Computed values

1. bare (001) surface of monoclinic HfO2, F atom (bonded to 2 Hf of the surface) of reacted F2 (split into 2 × F (on Hf)), 0.95 nm⁻² coverage: r2SCAN ΔSCF on r2SCAN+rVV10 geometries (remark: its lab check passed, but had no case like this; the surface is metastable, as it has a lower form; other products may be lower) core-level F 1s binding energy (from the vacuum level of the adsorbate-free surface, calibrated to one measured line) 691.08 eV